Within PBEsol, a sheet of Al2SeS (under an in-plane biaxial strain of -2%) (remark: doubtful) is found to have a reciprocal of the direction-averaged inverse hole effective mass of 0.321 m0.

LuInSi2O7 (No. 5) was studied in PBE, where its reciprocal of the direction-averaged inverse hole effective mass equals 2.801 m0.

Within rev-vdW-DF2, WMoS2Se2 (No. 6) is found to have a reciprocal of the direction-averaged inverse hole effective mass of 0.836 m0.

Within r²SCAN, alpha-TeO2 (P41212) (-1.2% uniaxial strain along [110]) is found to have a reciprocal of the direction-averaged inverse hole effective mass of 2.099 m0, a strain energy per atom of 0.914 meV per atom and an axial stress under uniaxial loading (tensile positive) of -1.328 GPa.

YInGeSiO7 (P1) was studied in PBEsol (remark: doubtful), where its reciprocal of the direction-averaged inverse hole effective mass equals 1.965 m0.

Within LDA, SnSi2Ge3 (No. 44) (remark: doubtful: the gap is so narrow that the bands may be inverted) is found to have a reciprocal of the direction-averaged inverse hole effective mass of 0.114 m0.

SnSiC2 (No. 156) (P3m1-type order, 38% pairs of dissimilar atoms) was studied in PBE, where its reciprocal of the direction-averaged inverse hole effective mass equals 0.506 m0.

Within RPBE, cubic double perovskite strontium gallium tantalate (remark: doubtful) is found to have a reciprocal of the direction-averaged inverse hole effective mass of 1.228 m0.

Within LDA, NaNO2 (Imm2) (+1.6% uniaxial strain along [010]) (remark: doubtful) is found to have a reciprocal of the direction-averaged inverse hole effective mass of 9.086 m0.

Within revPBE, orthorhombic tridymite (SiO2) (C2221) (+4.5% uniaxial strain along [010]) is found to have a reciprocal of the direction-averaged inverse hole effective mass of 2.283 m0.

Within r²SCAN, GaY3N4 (Pm) is found to have a reciprocal of the direction-averaged inverse hole effective mass of 0.662 m0.

Within SCAN, strontium aluminum tantalate (Sr2AlTaO6) (No. 123) ((001) biaxial strain, ε = +0.5%) is found to have a reciprocal of the direction-averaged inverse hole effective mass of 1.275 m0.

SnSiO4 (No. 65) (+4.5% shear deformation between [010] and [100]) was studied in PBE, where its reciprocal of the direction-averaged inverse hole effective mass equals 1.676 m0.

Within PBEsol, M'-LuTaO4 (P2/c) (+2% uniaxial strain along [010]) is found to have a reciprocal of the direction-averaged inverse hole effective mass of 1.808 m0, a strain energy per atom of 1.278 meV per atom and an axial stress under uniaxial loading (tensile positive) of 1.724 GPa.

copper indium oxide (CuInO2) (No. 166) (at the lattice parameters of CuRhO2) was studied in PBEsol (remark: doubtful), where its reciprocal of the direction-averaged inverse hole effective mass equals 1.758 m0.

Within AM05, hafnium silicate (HfSiO4) (No. 187) (remark: doubtful) is found to have a reciprocal of the direction-averaged inverse hole effective mass of 2.145 m0.

Within LAK, Ca2GeO4 (P63mc) (remark: doubtful) is found to have a reciprocal of the direction-averaged inverse hole effective mass of 2.140 m0.

MoWO6 (No. 99) ((110) biaxial strain, ε = +2.4%) was studied in PBEsol (remark: doubtful: the cells may differ in a second way, such as a distortion that only some of them made, so their differences needn't come from the stated change), where its reciprocal of the direction-averaged inverse hole effective mass equals 1.784 m0 and its strain energy per atom equals 16.70 meV per atom.

Within PBE, fluorite-type lead fluoride (remark: doubtful) is found to have a reciprocal of the direction-averaged inverse hole effective mass of 5.355 m0.

Within rVV10, GeSb2S4 (No. 160) (remark: doubtful: the gap is so narrow that the bands may be inverted) is found to have a reciprocal of the direction-averaged inverse hole effective mass of 0.377 m0.

Within PW91, Al4P3As (No. 8) is found to have a reciprocal of the direction-averaged inverse hole effective mass of 0.317 m0.

Within PBEsol, Pb2SnTiO6 (No. 225) (at a pressure of 1.5 GPa) is found to have a reciprocal of the direction-averaged inverse hole effective mass of 0.536 m0.

arsenopyrite (iron arsenic sulfide) ((100) biaxial strain, ε = -4.5%) was studied in PBE (remark: doubtful), where its reciprocal of the direction-averaged inverse hole effective mass equals 0.943 m0, its strain energy per atom equals 80.92 meV per atom and its direction-averaged in-plane stress σip (positive for tension) equals -21.57 GPa.

Within r²SCAN, CdZnS2 (P3m1) (+2.4% biaxial strain in the (10-10) plane, other dimensions held) is found to have a reciprocal of the direction-averaged inverse hole effective mass of 0.550 m0, a strain energy per atom of 11.31 meV per atom and a direction-averaged in-plane stress σip (positive for tension) of 3.423 GPa.